First-principles data

[HSE06 on r²SCAN geometries] low-density non-crystalline InGaZnO₄ (mass density 4.75 g/cm³), O atom (bonded to 1 Ga and 2 Zn; 3.85 Å from the defect) at an O vacancy (charge +2; the missing O was bonded to 2 In and 1 Ga; nearest metals Ga at 1.7 Å, In at 2.5 Å, In at 2.7 Å, Zn at 3.1 Å and In at 3.4 Å) (remark: such values missed their lab check; a learned potential made the glass): C_Q(¹⁷O) = 4.50 MHz
[HSE06 on r²SCAN geometries] amorphous ternary oxide containing indium and gallium in a mole ratio of 1 to 1, O atom (bonded to 1 In and 2 Ga; 3.66 Å from the defect) at interstitial H (charge +1; as a hydroxyl; nearest metals In at 2.6 Å, In at 2.7 Å, Ga at 2.8 Å, In at 2.8 Å and Ga at 2.9 Å) (remark: such values missed their lab check; a learned potential made the glass): C_Q(¹⁷O) = 6.11 MHz
[r²SCAN] a-InGaZnO (In:Ga:Zn = 10:1:1), O atom (bonded to 3 In and 1 Ga; 3.35 Å from the defect) at an O vacancy holding two H (charge +2; as one H on metal and a hydroxyl; the missing O was bonded to 3 In and 1 Zn; nearest metals In at 1.9 Å, In at 2.3 Å, Zn at 2.6 Å, In at 2.8 Å and In at 3.4 Å) (remark: such values missed their lab check; a learned potential made the glass): C_Q(¹⁷O) = 2.15 MHz, quadrupolar asymmetry parameter ηQ = 0.55
[r²SCAN with semicore states] a-InGaZnO (In:Ga:Zn = 3:1:2), O atom (bonded to 1 In and 3 Zn at 2.01 to 2.11 Å), quenched structure 6, no defects (remark: such values missed their lab check; a learned potential made the glass): C_Q(¹⁷O) = -2.01 MHz
[HSE06 on r²SCAN geometries] amorphous In-Ga-Zn oxide (In:Ga:Zn = 5:1:3), O atom (bonded to 2 In and 2 Zn; 3.46 Å from the defect) at an O vacancy (charge 0; the missing O was bonded to 2 In and 2 Zn; nearest metals Zn at 1.7 Å, Zn at 1.8 Å, In at 2.4 Å, In at 2.7 Å and Zn at 2.7 Å) (remark: such values missed their lab check; a learned potential made the glass; the sign means little, as η is near 1): C_Q(¹⁷O) = 1.56 MHz